First-principles data

With r²SCAN, we obtain for Ga₂La₃Ni₂ (Pbcm, No. 57) a resistivity–mean free path product along the worst axis of 50.1 ×10⁻¹⁶ Ω m².
With r²SCAN, we obtain for Ag₂In₃IrMg₃ (P6̄2m, No. 189) a resistivity–mean free path product along the worst axis of 25.8 ×10⁻¹⁶ Ω m².
With r²SCAN, we obtain for Ag₃InMg₂ (Cmmm, No. 65) a resistivity–mean free path product along the worst axis of 13.7 ×10⁻¹⁶ Ω m².
With r²SCAN, we obtain for Y5Pd2As (I4/mcm) a resistivity–mean free path product along the worst axis of 38.2 ×10⁻¹⁶ Ω m².
With r²SCAN, we obtain for Al₂Pt₄ScY (P6̄m2, No. 187) a resistivity–mean free path product along the worst axis of 21.1 ×10⁻¹⁶ Ω m².
With r²SCAN, we obtain for GeLa₂Pt₃ (Pmm2, No. 25) a resistivity–mean free path product along the worst axis of 25.1 ×10⁻¹⁶ Ω m².
Calculations on AsMgPd (P4/nmm, No. 129) with r²SCAN yield a resistivity–mean free path product along the worst axis of 14.6 ×10⁻¹⁶ Ω m².
With r²SCAN, we obtain for Ni3Zn2Ga2 (R-3m) a resistivity–mean free path product along the worst axis of 18.5 ×10⁻¹⁶ Ω m².
With r²SCAN, we obtain for Y2CuSn6 (Cmmm) a resistivity–mean free path product along the worst axis of 50.1 ×10⁻¹⁶ Ω m².
Calculations on V3PdAu (I4mm) with r²SCAN yield a resistivity–mean free path product along the worst axis of 27.8 ×10⁻¹⁶ Ω m².
With r2SCAN+rVV10, we obtain for Hf₂ScTe₄ (C2/m, No. 12) a resistivity–mean free path product along the worst axis of 84.1 ×10⁻¹⁶ Ω m².
Calculations on AuSbSe (Pmn21) with r2SCAN+rVV10 yield a resistivity–mean free path product along the worst axis of 51.9 ×10⁻¹⁶ Ω m².